Simulation summary

lithium zinc oxide (Li<sub>6</sub>ZnO<sub>4</sub>) in P4<sub>2</sub>/nmc by GGA-PBE => lattice constant a 6.569 Å, c lattice constant 4.680 Å, mass per unit volume 2.813 g cm⁻³, mean NN distance 1.941 Å, shortest O–neighbor distance in the first coordination shell 1.911 Å, first-shell O bond distance (max.) 2.120 Å